Computed values

DD-RSH-CAM run on rutile SnO2 (P42/mnm), P interstitial defect finished: P–O nearest-neighbour bond length for charge +5 = 1.51 Å, P–O nearest-neighbour bond length for charge +3 = 1.57 Å
HSE06 on r2SCAN geometries run on amorphous InGaZnO4 (cooled at 3 K/ps), O atom (bonded to 1 In, 2 Ga and 1 Zn; 3.82 Å from the defect) at interstitial H (charge +1; as a hydroxyl; nearest metals Zn at 2.4 Å, Zn at 2.5 Å, In at 2.6 Å, In at 2.8 Å and Ga at 3.3 Å) (remark: such values missed their lab check; a learned potential made the glass) finished: ¹⁷O NMR quadrupolar coupling parameter C_Q = -2.96 MHz
one-shot HSE06 on r2SCAN+rVV10 orbitals and geometries run on a free-standing (001) film of 10 cation layers cut from α-PbO2-type (Pbcn) GeO2, indexed on a 4.3 × 5.3 × 4.8 Å cell, bare (remark: not checked against measurements) finished: specific surface energy (mean of both faces) = 1.31 J m-2, relative energy E_rel (bulk P42/mnm rutile = 0) = 302.3 meV per cation, bulk energy of the corresponding polymorph with respect to rutile (P42/mnm) = 115 meV per cation
HISS run on intact Ga–O bond near the amorphous HfO2/amorphous InGa3Zn2O8 interface, 2.2 Å into the amorphous InGa3Zn2O8 from interface 1, total charge 0, reaction: Ga-O + NH3 → Ga-NH2 + H-O (remark: one path at one site in one model; an end point may not be fully relaxed; the end is hardly a minimum; the products have a lower arrangement; not checked against measurements) finished: energy change of the reaction (products minus reactants) = 1.20 eV
rev-vdW-DF2//r2SCAN+rVV10 run on amorphous Al2O3 surface bearing 7.2 OH per square nanometre, etch step *Al + *OH + HBr(g) → *Al-Br + H2O(g) (HBr turning OH into H2O), cell area 1.11 nm² (remark: not checked against measurements; a higher saddle may lie on the way; a lower path may exist; one patch of a glass that a learned potential made; other bonds change too; the saddle covers only a later part of the step; the saddle covers only part of the step; the surface is metastable, as it has a lower form) finished: reverse activation energy from the adsorbed products = 0.19 eV
r2SCAN+rVV10 run on TiN(111), with a full layer of O in the places of the next N, after adsorbing 19.4 Cl per nm², 0.93 nm² cell (remark: a rebuilt layer, which a real surface needn't reach) finished: mean net atomic charge (Bader) before modification, surface Ti that gains 1 added Cl neighbors = 2.09 e, mean net atomic charge (Bader) after modification, surface Ti with 1 added Cl neighbors = 2.24 e, mean length of the intact back bonds to N, O before the modification (surface Ti bonded to 1 Cl of the added atoms) = 2.013 Å, mean length of the intact back bonds to N, O after the modification (surface Ti bonded to 1 Cl of the added atoms) = 1.961 Å
harmonic transition-state theory on RPBE//rev-vdW-DF2 run on the reaction NbCl2* + H* → NbCl* + HCl* on Si-terminated NbSi2(10-12) (remark: the surface itself rearranges) finished: log10 k_fwd (s⁻¹ per site, unit coverages) at 200 °C = 4.4, log10 k_fwd (s⁻¹ per site, unit coverages) at 300 °C = 6.1, log10 k_fwd (s⁻¹ per site, unit coverages) at 400 °C = 7.4
scalar-relativistic r2SCAN run on an isolated pair of neutral Ti and Hf atoms, lowest electronic state found, classical scattering by the repulsive part of the potential, Hf striking Ti at rest, by laboratory energy (remark: not checked against measurements) finished: stopping cross section due to elastic nuclear collisions at 473 eV = 631 eV Å², stopping cross section due to elastic nuclear collisions at 1419 eV = 1210 eV Å², stopping cross section due to elastic nuclear collisions at 4729 eV = 2290 eV Å², stopping cross section due to elastic nuclear collisions at 14187 eV = 3680 eV Å²
DD-PBE0 on HSE06 geometries run on low quartz (SiO2), Sn–N complex (Sn(Si)–N(O)), charge 0, spin 1/2, about C1 symmetry, nucleus: Si with 3 O at 1.60 to 1.62 Å and 1 N at 1.71 Å, 1.71 Å from the atom with the most spin finished: N↑ − N↓ in the atom's Voronoi cell = 0.008 electrons
optB88-vdW//rev-vdW-DF2 run on elementary step CH3CHCH2* → CH2CHCH2* + H* on the Si-terminated (011) surface of IrSi (axes b < a < c) (remark: the same calculation in rev-vdW-DF2 missed its lab check) finished: forward activation barrier from the adsorbed reactant = 0.65 eV, saddle-point energy with respect to the gaseous reactant = -0.45 eV
transition-state theory on r2SCAN+rVV10 run on otherwise clean Si0.75Ge0.25(001)-(2×1) coherently strained to Si (−1.0% strain), reaction H* + H* → H2(g) (recombinative desorption) at the two atoms of one dimer (Si-H and Ge-H), surface supercell of 2.36 nm² (remark: this method missed its lab check on barriers; a higher saddle may lie on the way; one random arrangement of the alloy; other bonds change too; the surface rearranged as it relaxed) finished: log k (base 10, s⁻¹), 400 °C = -1.1, log k (base 10, s⁻¹), 600 °C = 2.3, log k (base 10, s⁻¹), 800 °C = 4.4, log k (base 10, s⁻¹), 1000 °C = 5.9
r2SCAN+rVV10//rev-vdW-DF2 run on CH3CH(CH3)NHCCH(ads) on CoSi(100) with Co/Si termination (remark: the same calculation in rev-vdW-DF2 missed its lab check on binding energies; the slab's lower magnetic state isn't used) finished: harmonic free energy of adsorption at 10 Pa and 200 °C = -1.66 eV, harmonic free energy of adsorption at 10 Pa and 300 °C = -1.36 eV, harmonic free energy of adsorption at 10 Pa and 400 °C = -1.06 eV
CCSD(T)//ωB97X-D3(BJ) run on polar dissociation of an isolated RhFCl molecule to RhF⁺ and Cl⁻ by electron impact (remark: not checked against measurements) finished: thermodynamic threshold energy at 0 K = 9.15 eV
DFT-LDA run on ZrO2 in the polar orthorhombic Pca2_1 structure with Y replacing 3.12% and Ga replacing 3.12% of the cations, charge-balanced by vacancies on 1.56% of the O sites, 0 GPa, one Zr30YGaO63 quasirandom supercell, spatially uniform +P to −P switching, cross-plane oxygen motion through Pbcm (remark: the same calculation in r2SCAN+rVV10 missed its lab check; real films switch at far lower fields) finished: intrinsic switching field from the maximum slope of the energy path, forward = 14.7 MV/cm, E_c (intrinsic, max. path slope, backward) = 14.0 MV/cm
BEEF-vdW on rev-vdW-DF2 geometries run on adsorbate-free W(110) surface, ordered monolayer of the phosphonic acid C12H11O3P (R-PO(OH)2 → RPO3H* + ½ H2, R = biphenyl-4-yl) (remark: this kind of calculation missed its lab check) finished: most stable coverage by energy per molecule (among 3.54, 4.04 and 4.72) = 3.54 molecules/nm²
r2SCAN on HSE06 geometries run on zircon-type HfSiO4, H–vacancy complex (H(i)–V(O)), charge -2, spin 1/2, about C1 symmetry, nucleus: Si with 4 O at 1.58 to 1.64 Å, 3.23 Å from the atom with the most spin finished: N↑ − N↓ in the atom's Voronoi cell = 0.005 electrons